Simulation summary

* K2TaNbO6 (P4/mmm), at 4 GPa: PBEsol (remark: without LO-TO splitting) top zone-centre optical mode 849 1/cm
* Co1 O5 Zn4 (#156): PBE+U net magnetization 0.30 μB/atom
* L12 ScPt3 (Pm-3m): PBEsol D(E) averaged from about 0.2 eV below to about 0.2 eV above EF 0.660 states/eV per atom, mean Fermi velocity ⟨vF⟩ 3.980 10⁵ m/s, orientationally averaged unscreened plasma frequency 4.874 eV, orientationally averaged ρλ figure of merit 10.28 10⁻¹⁶ Ω m²
* tantala (Ta2O5) (#8): r2SCAN a 12.67 Å, cell parameter along the b axis 7.003 Å, c-axis lattice parameter 7.166 Å, crystal density 8.156 g cm⁻³, nearest-neighbor distance averaged over all atoms 1.939 Å, β (conventional cell) 121.9 degrees [experimental value: Ta2O5 (rhombic): density 8.2 g/cm³]
* Bi2 Ge1 Te4, 2D slab: PBEsol ionization energy 5.15 eV
* cubic niobium mononitride: PBEsol crystal density 8.449 g cm⁻³, nearest-neighbor distance averaged over all atoms 2.190 Å, a 4.380 Å, ⟨dNN⟩ (Nb site, 6-fold coordination) 2.190 Å [experimental value: density 8.43 g/cm³ (B1 (NaCl)), a = 4.38 Å (B1 (rock-salt))]
* Hf1 O4 V1 (#119), -1% equibiaxial strain in (001): PBE a 3.836 Å, c-axis lattice parameter 10.21 Å, crystal density 6.491 g cm⁻³, nearest-neighbor distance averaged over all atoms 1.965 Å, minimum first-shell distance around O 1.952 Å, longest O bond length in the first coordination shell 2.187 Å
* PbB2GeO6 (R-3), +3% biaxial strain in the (0001) plane, other dimensions held: PBEsol nearest-neighbor distance averaged over all atoms 1.573 Å, minimum first-shell distance around B 1.395 Å, longest B bond length in the first coordination shell 1.395 Å
* rock salt hafnium monocarbide: PBE (remark: without LO-TO splitting) top zone-centre optical mode 422 1/cm
* Sb2 Sr1 Zn2 (#164): WC D(E) averaged from about 0.2 eV below to about 0.2 eV above EF 0.041 states/eV per atom
* Fe1 Se1 Te1 (#31), +0.75% uniaxial strain parallel to [010]: PBEsol strain energy 0.530 meV per atom, σ_uniaxial (tensile > 0) 1.308 GPa
* σ-nickel(II) pyrophosphate, biaxially strained by +2% in the (001) plane, cell otherwise fixed: PBE+U (remark: not the ground state) net magnetization 0.36 μB/atom